Simulation summary

crystal	symmetry	method	result
B₅P₃BiSb	R3m, #160	r²SCAN	ΔH_f 0.1 eV atom⁻¹
Au₃As	Pm3̄m, #221	AFQMC	E_coh per atom 2.811 eV atom⁻¹
GaCuGe	P4/nmm, #129	GGA-PBEsol	electron-phonon resistivity at 300 K 14 micro-ohm cm
Zn₄MgTe₅	I4̄, #82	HSE	calculated band gap 2.5 eV